| Formula | Symmetry | System | Functional | Remark | Result |
|---|---|---|---|---|---|
| SiMe3(OMe) adsorbed on bare Ir(111) | - | coverage 0.98 per nm², intact | r2SCAN+rVV10 | - | slab deformation energy 0.05 eV; distortion energy of the adsorbate, E_dist,ads 0.18 eV; interaction energy between the distorted adsorbate and distorted surface -1.12 eV; ΔEc,nl on adsorption (nonlocal dispersion term) -0.62 eV |
| B20 CoSi | P213, cubic | Ir replacing Co | RPBE | not checked against measurements | lowest principal value of the force dipole tensor (positive when it dilates the crystal) 7.9 eV; second-largest principal component of the elastic dipole tensor (positive if the defect expands the lattice) 7.9 eV; maximum eigenvalue of the elastic dipole tensor Pij (positive = expansive) 8.5 eV |
| bare (0001) face of cobalt | - | reaction [C5H7O2]* + Hf(NMe2)4 → NMe2* + [C5H7O2]Hf(NMe2)3* (Hf(NMe2)4 = tetrakis(dimethylamido)hafnium) at a full inhibitor layer of acetylacetone (enol) (bound by Hacac → C5H7O2* + ½ H2; 2.7 per nm²), surface cell area 1.47 nm², p = 10 Pa | transition-state theory on rev-vdW-DF2//r2SCAN+rVV10 | not checked against measurements; a higher saddle may lie on the way; an unconfirmed saddle; other bonds change too; the product can fall back, so it assumes a further step that takes 1 s; with estimated vibrations | log10 of the net rate per site in s⁻¹ at 150 °C, ignoring competing reactions -31.5; log10 of the net rate per site in s⁻¹ at 250 °C, ignoring competing reactions -27.6; log10 of the net rate per site in s⁻¹ at 350 °C, ignoring competing reactions -26.1 |
| a-InGaZnO4 (cooling rate 270 K/ps) | - | Zn atom (neighbours O at 1.93, 1.94, 2.03 and 2.19 Å; nearest metal Ga at 2.87 Å; 2.46 Å from the defect) at an O vacancy (charge +1; the missing O was bonded to 1 In and 3 Zn; nearest metals In at 1.8 Å, Zn at 2.2 Å, Zn at 2.4 Å, Zn at 2.5 Å and Ga at 3.5 Å) | r²SCAN | not checked against measurements; a learned potential made the glass; it may ionize in a larger cell; the isotropic part lacks core polarization; this form is never the stable one in HSE06 | ⁶⁷Zn Fermi contact coupling constant 23.8 MHz; principal ⁶⁷Zn HFCC (smallest in magnitude) 20.3 MHz; ⁶⁷Zn hyperfine coupling Ayy (intermediate-magnitude principal value) 22.2 MHz; ⁶⁷Zn hyperfine principal value (largest in magnitude) 29.0 MHz |
| dissociation of adsorbed CH3C(CH2)OH into adsorbed CH3C(CH)OH and H on the Al/Co-terminated CoAl(110) surface | - | - | harmonic transition-state theory on rev-vdW-DF2 | this method missed its lab check on barriers | log10(kf/s⁻¹) at 200 °C 11.7; log10(kf/s⁻¹) at 300 °C 12.0; log10(kf/s⁻¹) at 400 °C 12.2; log10 kb (s⁻¹ per site, unit coverages) at 300 °C 7.8; log10 of the reaction probability per gas-surface collision at 300 °C 0.0 |
| OH-terminated disordered RuO2 layer on Ru(0001) at 3.8 OH/nm², modelling native ruthenium oxide | - | reaction Ru(tmm)(CO)3 → Ru(tmm)(CO)2* + CO (Ru(tmm)(CO)3 = tricarbonyl(trimethylenemethane)ruthenium) at a full inhibitor layer of butanethiol (bound by BuSH + OH* → C4H9S* + H2O; 3.8 per nm²), less one molecule per cell,, 1.57 nm² supercell | rev-vdW-DF2//r2SCAN+rVV10 | not checked against measurements; a spectator ligand has slipped on or left its metal; an unconfirmed saddle; its electronic state is in doubt; one patch of a glass that a learned potential made; the reference layer relaxed to a lower form | transition-state energy relative to the separated reactants 2.20 eV; activation barrier from the adsorbed state 2.70 eV; increase in TS energy caused by the inhibitor, relative to the uninhibited surface, each at its best site 1.62 eV |
| Cu2O(100) with 5.6 bridging OH per nm² (a model of copper's native oxide) versus amorphous SiO2 with 4.1 OH per nm² | - | initial uptake of tricarbonyl(trimethylenemethane)ruthenium after the inhibitor acetylacetone (enol) (100 Pa; a full layer wherever it stays), precursor at 10 Pa | transition-state theory on rev-vdW-DF2//r2SCAN+rVV10 (no better than guessing on published processes) | this method missed its lab check on sticking probabilities; first steps on ideal surfaces, not a film's selectivity; one patch of a glass that a learned potential made; the limits are for a further step that takes 1 s or no time; the reference surface relaxed to a lower form; the slab has a lower form; this approach missed its lab check on selectivity; uptake on oxidised Cu is rough | lower limit of log10 of the uptake rate on oxidized Cu over that on SiO2 at 250 °C -15.5; lower limit of log10 of the uptake rate on oxidized Cu over that on SiO2 at 350 °C -12.9; upper limit of the common logarithm of the ratio of the uptake rate on oxidized copper to that on SiO2 at 250 °C -13.1; upper limit of the common logarithm of the ratio of the uptake rate on oxidized copper to that on SiO2 at 350 °C -8.9 |
| Zn(HO2)(H2O)5+ + HO2- = Zn(HO2)2(H2O)3 + 2 H2O (in aqueous solution) | - | ligand, in any protonation state: peroxide | ωB97M-V/SMD//B3LYP-D4 with 12 explicit outer waters plus a DLPNO-CCSD(T) correction found without them | the same calculation in ωB97M-V/SMD missed its lab check; the method's mean absolute error on like measurements is 2.3 log units | base-10 logarithm of the binding constant K at 25 °C 4.0 |